Q: What does G0W0@r2SCAN, before the exciton give for SrB4O7 (Pmn2_1)?
A: The computed Eg (G0W0, no excitonic correction) is 10.81 eV.